[BEEF-vdW] Sc4AsS2 (Cmcm) (remark: doubtful: it includes the strain energy of another functional's geometry): energy of formation = -1.49 eV per atom
[HSE06] Mn3Ir3Co3Pb2Si (Imm2): energy of formation = -0.27 eV per atom
[HSE06] ordered Sn₀.₅Ge₀.₅S₀.₅Te₀.₅ (Pm, monoclinic) (remark: doubtful: it includes the strain energy of another functional's geometry): energy of formation = -0.21 eV per atom
[PBEsol] Mg2Pb2TeSSe2 (P-1): energy of formation = -0.78 eV per atom